First-principles data

OH/H-terminated AlN(10-10) (one OH per surface Al, one H per surface N), etch step *NH + HCl(g) → Cl (held as an anion, near the surface but with no covalent bond to it) + *NH-H (HCl splitting its H-Cl bond), A_cell = 0.93 nm²
functional: r²SCAN+rVV10
remark: other bonds change too; the surface is metastable, as it has a lower form
ZPE correction to the reaction energy (separated reactants → product): 0.11 eV

platinum adatom on free-standing single-layer 1T-ZrS2
functional: dielectric-dependent range-separated hybrid r²SCAN
remark: at one charge the adatom has sunk in, nearly as a split interstitial; one charge is never the lowest in HSE06 (negative U); such values missed their lab check
trap level Et − Ev (2+/+): 0.76 eV
trap depth Ec − Et (2+/+): 2.10 eV
vacuum-referenced (+2/+1) charge transition level: -6.75 eV

InSb in F-43m, in shear on (111) along [11-2], other stresses relaxed
functional: RPBE
remark: not checked against measurements
critical engineering shear strain at the stress peak: 31.5 %

OsAl in Pm-3m, He trapped at a vacancy of Al, He next to 7 Al and 7 Os, one Os atom moved from its own site to a site of Al, including the vacancy's formation, He taken from He gas, removed Al referred to the pure element
functional: PBEsol on rescaled r²SCAN geometries
remark: not checked against measurements
E_sol (no ZPE): 4.69 eV
dissolution energy with r2SCAN zero-point correction: 4.78 eV

β-Si3N4(0001) with surface densities of 6.0 nm⁻² for NH2 and 6.0 nm⁻² for NH, band of the rock of NH2 bonded to Si (5 modes per cell) at the reacting site before the step Mo(CO)6 → Mo(CO)5* + CO, 1.5 nm² per periodic cell
functional: PBEsol
remark: not checked against measurements
absolute IR intensity A per cell (E-field perpendicular to the surface): 5.0 km/mol

interface-adjacent H interstitial at the coherent Al0.5Ga0.5N/GaN(0001) heterointerface, 0.1 Å into the Al0.5Ga0.5N from interface 2, the N face, (000-1), of GaN against Al0.5Ga0.5N, bonded to 1 Ga + 1 N at charge +1, bonded to 2 Al + 1 Ga at charge -1, Fermi level at the VBM of GaN, against H2 molecules
functional: HISS
remark: one site in one model; not checked against measurements
ΔHf (q = +1): -1.10 eV
ΔHf (q = 0): 3.07 eV
ΔHf (q = -1): 5.17 eV

(Gd,Si):Hf0.5Zr0.5O2, tetragonal P42/nmc, 12.5% Gd plus 6.25% Si cation-site substitution with compensating vacancies on 3.12% of O sites, relaxed lattice parameters and positions (zero stress), one Hf13Zr13Gd4Si2O62 SQS, no configurational averaging
functional: r2SCAN
remark: not checked against measurements; the tetragonal cell is distorted, and is tetragonal only on average
mean high-frequency relative permittivity: 4.69

gas-phase ligand exchange Sn(N(CH3)2)4 + Al(CH3)3 → Sn(N(CH3)2)3(CH3) + Al(N(CH3)2)(CH3)2
functional: PW6B95-D3(BJ)//ωB97X-D3(BJ)
remark: not checked against measurements
enthalpy change from reactants to products at 298 K: -81.3 kJ/mol

hydroxylated anatase TiO2(001), with 4.7 terminal OH per nm², reaction O-Ti(OiPr)3* → O-Ti(OH)(OiPr)2* + MeCH=CH2 (alkene elimination; following O-H* + Ti(OiPr)4 → O-Ti(OiPr)3* + iPrOH; the grafted Ti is bonded to one O and one OH of the surface), 1.28 nm² cell
functional: r²SCAN+rVV10
remark: not checked against measurements; the forward barrier counts from a state in which a bond has already changed
reaction barrier starting from an intermediate, E_act: 1.86 eV
backward barrier from the adsorbed products: 0.95 eV

cubic yttrium oxide in Ia-3, Y-site Hf next to Y-site Ge (Hf(Y)–Ge(Y)), lowest-energy configuration for each charge state
functional: HSE06
remark: the supercell may bias an open shell's anisotropy; its two charges lie on unlike sites or axes; not checked against measurements
defect level E(0/-1) − Ev, hydrostatic strain with ΔV/V₀ = -1.5%: 4.886 eV
defect level E(0/-1) − Ev, hydrostatic strain with ΔV/V₀ = +1.5%: 4.761 eV
(0/-1) transition level above the valence band maximum under -2% biaxial (001) in-plane strain, for the lowest-energy orientation: 4.856 eV
(0/-1) transition level above the valence band maximum under +2% biaxial (001) in-plane strain, for the lowest-energy orientation: 4.686 eV
ε(0/-1) − E_VBM for the lowest-energy orientation under [110] uniaxial stress at -1% strain: 4.821 eV
ε(0/-1) − E_VBM for the lowest-energy orientation under [110] uniaxial stress at +1% strain: 4.784 eV

a-SiC:H with 42 at.% H (modeled as Si40C44H60), reaction Si-Si + CH3OH → Si-OCH3 + H-Si of one molecule with one Si-Si bond, search over bonds of this kind, lowest result
functional: r²SCAN on r²SCAN+rVV10 geometries
remark: the same calculation in r2SCAN+rVV10 missed its lab check on reaction energies; the glass is a bond-switching model
reaction energy ΔE referenced to the isolated molecule and the bare glass, negative if favorable: -0.01 eV

gaseous Co(MeCp)(C4H6), name: (butadiene)(methylcyclopentadienyl)cobalt
functional: ωB97X-D3(BJ)
length of the shortest bond between central Co and ligand C: 1.963 Å
longest Co–C distance from the central atom to a ligand: 2.103 Å
C4H6-Co-MeCp angle: 174 degrees

short-circuited Mo(110)/Hf0.5Zr0.5O2(001)/Mo(110) capacitor with a polar Pca2_1 film, thickness 8 cation planes, ordered alloy, bcc Mo electrodes strained onto the film, abrupt single-domain, P with respect to cubic fluorite, top interface with its first electrode layer replaced by Al, P directed away from the top
functional: PBEsol on r²SCAN+rVV10 geometries
remark: not checked against measurements; an electrode reconstructed
out-of-plane electric field in the film (negative when opposite to the polarization): 1.2 MV/cm

hexagonal 2H-WSe2 (P63/mmc) with W sites 4.17% occupied by Ru (6.7×10²⁰ dopants/cm³), bulk van der Waals crystal, ordered neutral dopants, lattice fixed at undoped-host r2SCAN+rVV10 values, mm2 (C2v) site, without spin-orbit coupling
functional: r²SCAN on r²SCAN+rVV10 geometries
remark: not checked against measurements; another form is close in energy, and other methods may prefer it
calculated lowest in-gap IB mean energy, E − E_VBM: 0.52 eV
calculated impurity band bottom of the lowest in-gap band, above the VBM: 0.42 eV
calculated upper edge of the lowest in-gap impurity band above the VBM: 0.57 eV
occupancy of the lowest in-gap impurity band: 100 %
Ru contribution to the lowest impurity band within the band gap: 20 %
Ru neighbor projection of the lowest in-gap impurity band: 12 %

adsorbate-free Ru(0001), band of the N-C stretch of CH3 bonded to N (one mode per cell) at the reacting site after the step NMe2* → NMe* + CH3* (earlier: NMe2 is adsorbed alone), 1.0 nm² per periodic cell
functional: PBEsol
remark: such values missed their lab check in r2SCAN+rVV10; the product may have lower forms
ν̃_harm: 1078 cm⁻¹

bare (001) face of tetragonal-phase SrTiO3, terminated by a TiO2 plane, etch step *OH + *OH → *O + H2O(g) (H2O forming from OH and a neighbouring OH; once the site has reacted with 2 HCl), 1.21 nm² slab cell
functional: rev-vdW-DF2//r²SCAN+rVV10
remark: not checked against measurements; other bonds change too; the initial surface may have a lower form
ΔEr to the separated products at the best site found: 1.27 eV